First-principles data

compound, symmetry, case, theory, result
Mg2CdTi3Ru3Ir3, Imm2, -, HSE06, calculated band gap E_g 0.00 eV
YScCTe, P-6m2, -, HSE06, B_0 100 GPa
anatase TiO2, I41/amd, +0.75% uniaxial strain along [100], Buckingham (force field), strain energy per atom 0.777 meV per atom; tension-positive uniaxial stress 2.884 GPa
CaZn2GaSi, I-4m2, -, SevenNet-0 (machine-learned potential), Hill-averaged shear modulus G_H 10.51 GPa; Young's modulus (Voigt–Reuss–Hill average) 29.83 GPa; C11 70.92 GPa; C12 51.85 GPa; C13 57.93 GPa; C33 83.95 GPa